Simulation summary

Crystal, Symmetry, Theory, Volume [A^3/atom]
ordered LuCl1.5I1.5, No. 174, PET-MAD-S 1.6 (machine-learned potential), 34.2
strontium iridium nickel oxide (Sr2IrNiO6), No. 87, SevenNet-0 (machine-learned potential), 12.6